At the PBEsol on HSE06 geometries level, Cu on Hf's site in HfZrO4 [Pc] (polar orthorhombic phase, Hf and Zr in alternate (001) planes, charge -2, spin 1/2, about C1 symmetry, nucleus: Zr with 7 O at 2.02 to 2.37 Å, 3.62 Å from the atom with the most spin) (remark: hardly checked against measurements for such a metal; the isotropic part is numerically unsure by about 3 MHz; the isotropic part lacks core polarization) shows an a_iso(⁹¹Zr) of -1.92 MHz.
At the PBEsol on HSE06 geometries level, Sb_Zr in monoclinic zirconia (charge 0, spin 1/2, about C1 symmetry, nucleus: Zr with 7 O at 2.05 to 2.28 Å, 3.89 Å from the atom with the most spin) (remark: this charge is never the stable one; the isotropic part is numerically unsure by about 3 MHz; the isotropic part lacks core polarization) shows an a_iso(⁹¹Zr) of -4.53 MHz.